compound  space group  functional  electronic density of states near the Fermi level (within about 0.4 eV) [states/eV per atom]
VCoO4  P2/c  BLYP  0.339